Calculated properties

[r2SCAN+rVV10] trigonal WMo3S4Se4 (P3m1), (0001) plane strained biaxially by -2%: average electron effective mass = 0.57 mₑ
[r²SCAN] rhombohedral CdZnSn2O6 (R3) (remark: doubtful: it includes the strain energy of another functional's geometry): formation energy per atom = -1.67 eV/atom
[GGA-PBE] cubic strontium titanium oxide: incompressibility = 171 GPa [measured: bulk modulus 176 GPa]
[EAM (force field)] trigonal Fe3Co2Ni (P-3m1), (0001) plane strained biaxially by +0.75%: atomic volume = 11.6 Å³ per atom